Formula & Space group & Functional & Theoretical band gap [eV] \\
\hline
Fe3Co3B2Te & P42/mcm & r2SCAN meta-GGA & 0.00 \\
trigonal CsAlW2O8 (cesium aluminum tungstate) & P-3m1 & r2SCAN meta-GGA & 5.21 \\
orthorhombic ZnSnGeO5 & Pnnm & HSE06 hybrid DFT & 2.64 \\
monoclinic CaCd2ZnS4 & Pc & HSE06 hybrid DFT & 2.98 \\
triclinic Gd4NiHf2O12 & P1 & HSE06 hybrid DFT & 2.62 \\
monoclinic LiYbYWO6 & P2_1 & r2SCAN meta-GGA & 0.43 \\
tetragonal Ta4W3As2 & I4/mmm & r2SCAN meta-GGA & 0.00 \\
CsAg7Bi8F32 & Immm & r2SCAN0 & 4.84 \\